Calculated properties

Q: What does harmonic transition-state theory on RPBE//rev-vdW-DF2 give for the elementary step SiFI* + * → SiI* + F* on TaSi₂(101̄2) with Si termination (remark: the surface itself rearranges)?
A: The decadic logarithm of the forward rate coefficient in s⁻¹ at 200 °C is 8.8, the decadic logarithm of the forward rate coefficient in s⁻¹ at 300 °C is 9.4, the decadic logarithm of the forward rate coefficient in s⁻¹ at 400 °C is 9.8 and the log10 of the reverse rate constant in s⁻¹ at 300 °C, per site at unit coverages is 5.3.

Task: estimate the harmonic transition-state theory on optB88-vdW//rev-vdW-DF2 result for the reaction Ru(C2H5)Cp(CO)2* → Ru(CH3CH)Cp(CO)2* + H* on Ru(10-11) (remark: the same calculation in rev-vdW-DF2 missed its lab check on barriers).
Answer: decadic logarithm of the forward rate coefficient in s⁻¹ at 200 °C 9.3, decadic logarithm of the forward rate coefficient in s⁻¹ at 300 °C 10.0, decadic logarithm of the forward rate coefficient in s⁻¹ at 400 °C 10.5, log10 of the reverse rate constant in s⁻¹ at 300 °C, per site at unit coverages -3.6 and log10 of the reaction probability per incident gas molecule at 300 °C 0.0

Q: What does harmonic transition-state theory on RPBE//rev-vdW-DF2 give for HCO(ads) → CO(ads) + H(ads) on the Ir(211) surface (remark: the saddle is mainly another motion than the bond's breaking)?
A: The decadic logarithm of the forward rate coefficient in s⁻¹ at 200 °C is 9.7, the decadic logarithm of the forward rate coefficient in s⁻¹ at 300 °C is 10.5, the decadic logarithm of the forward rate coefficient in s⁻¹ at 400 °C is 11.0 and the log10 of the reverse rate constant in s⁻¹ at 300 °C, per site at unit coverages is -2.2.

Task: estimate the harmonic transition-state theory on rev-vdW-DF2 result for Rh(CH₂CHCH₂)(CO)₂* → Rh(CH₂CHCH₂)(CO)* + CO* on Rh(111) (remark: this method missed its lab check on barriers).
Answer: decadic logarithm of the forward rate coefficient in s⁻¹ at 200 °C 10.7, decadic logarithm of the forward rate coefficient in s⁻¹ at 300 °C 11.1, decadic logarithm of the forward rate coefficient in s⁻¹ at 400 °C 11.5, log10 of the reverse rate constant in s⁻¹ at 300 °C, per site at unit coverages 9.7 and log10 of the reaction probability per incident gas molecule at 300 °C 0.0

Task: estimate the harmonic transition-state theory on r²SCAN+rVV10//rev-vdW-DF2 result for the reaction SiH2OCH(CH2N(CH3)2)(CH3)* → dmap* + SiH2* on Ni/Si-terminated NiSi(111) (dmap: 1-dimethylamino-2-propoxide) (remark: the same calculation in rev-vdW-DF2 missed its lab check on barriers).
Answer: decadic logarithm of the forward rate coefficient in s⁻¹ at 200 °C 11.5, decadic logarithm of the forward rate coefficient in s⁻¹ at 300 °C 11.7, decadic logarithm of the forward rate coefficient in s⁻¹ at 400 °C 11.9 and log10 of the reverse rate constant in s⁻¹ at 300 °C, per site at unit coverages 6.5

Task: estimate the harmonic transition-state theory on optB88-vdW//rev-vdW-DF2 result for NHNH* → 2 NH* on Mo(110) (remark: the same calculation in rev-vdW-DF2 missed its lab check on barriers).
Answer: decadic logarithm of the forward rate coefficient in s⁻¹ at 200 °C 11.8, decadic logarithm of the forward rate coefficient in s⁻¹ at 300 °C 12.1, decadic logarithm of the forward rate coefficient in s⁻¹ at 400 °C 12.3, log10 of the reverse rate constant in s⁻¹ at 300 °C, per site at unit coverages -10.4 and log10 of the reaction probability per incident gas molecule at 300 °C 0.0

Q: What does harmonic transition-state theory on RPBE//rev-vdW-DF2 give for the formation of AlI₂* and CH₃CH(CH₂)CH₃* from Al(CH₃CH(CH₂)CH₃)I2* on the Al₃Ti(110) surface terminated by aluminum (remark: an adsorbate has partly split)?
A: The decadic logarithm of the forward rate coefficient in s⁻¹ at 200 °C is 7.7, the decadic logarithm of the forward rate coefficient in s⁻¹ at 300 °C is 8.5 and the decadic logarithm of the forward rate coefficient in s⁻¹ at 400 °C is 9.0.

Task: estimate the harmonic transition-state theory on RPBE//rev-vdW-DF2 result for *CH₃ → *CH₂ + *H on the Al/Rh-terminated RhAl(110) facet.
Answer: decadic logarithm of the forward rate coefficient in s⁻¹ at 200 °C 6.5, decadic logarithm of the forward rate coefficient in s⁻¹ at 300 °C 7.7, decadic logarithm of the forward rate coefficient in s⁻¹ at 400 °C 8.5 and log10 of the reverse rate constant in s⁻¹ at 300 °C, per site at unit coverages 9.8

Task: estimate the harmonic transition-state theory on RPBE//rev-vdW-DF2 result for AlHBr(ads) → AlH(ads) + Br(ads) on the W(110) surface.
Answer: decadic logarithm of the forward rate coefficient in s⁻¹ at 200 °C 5.8, decadic logarithm of the forward rate coefficient in s⁻¹ at 300 °C 6.9, decadic logarithm of the forward rate coefficient in s⁻¹ at 400 °C 7.7 and log10 of the reverse rate constant in s⁻¹ at 300 °C, per site at unit coverages 9.1

Q: What does harmonic transition-state theory on r²SCAN+rVV10//rev-vdW-DF2 give for the reaction SiCl2N(C(CH3)(NCH3))(CH3)* → Me-amd* + SiCl2* on Ru/Si-terminated CsCl-type RuSi(110) (Me-amd: N,N'-dimethylacetamidinate) (remark: the same calculation in rev-vdW-DF2 missed its lab check on barriers)?
A: The decadic logarithm of the forward rate coefficient in s⁻¹ at 200 °C is 7.6, the decadic logarithm of the forward rate coefficient in s⁻¹ at 300 °C is 8.5 and the decadic logarithm of the forward rate coefficient in s⁻¹ at 400 °C is 9.1.

Q: What does harmonic transition-state theory on optB88-vdW//rev-vdW-DF2 give for the reaction AlFI3* → AlFI2* + I* on Al/Ir-terminated IrAl(110) (remark: the same calculation in rev-vdW-DF2 missed its lab check on barriers; a bond is so stretched that an adsorbate may be little more than its pieces; the saddle has no imaginary mode on a rigid slab; the barrier may be too low, as DFT didn't follow the whole path)?
A: The decadic logarithm of the forward rate coefficient in s⁻¹ at 200 °C is 12.0, the decadic logarithm of the forward rate coefficient in s⁻¹ at 300 °C is 12.1 and the decadic logarithm of the forward rate coefficient in s⁻¹ at 400 °C is 12.1.

Task: estimate the harmonic transition-state theory on optB88-vdW//rev-vdW-DF2 result for the reaction Ti(NH2)Cl3* → TiCl3* + NH2* on N/Ti-terminated TiN(100) (remark: the same calculation in rev-vdW-DF2 missed its lab check on barriers).
Answer: decadic logarithm of the forward rate coefficient in s⁻¹ at 200 °C -4.5, decadic logarithm of the forward rate coefficient in s⁻¹ at 300 °C -1.3, decadic logarithm of the forward rate coefficient in s⁻¹ at 400 °C 1.0 and log10 of the reverse rate constant in s⁻¹ at 300 °C, per site at unit coverages 11.0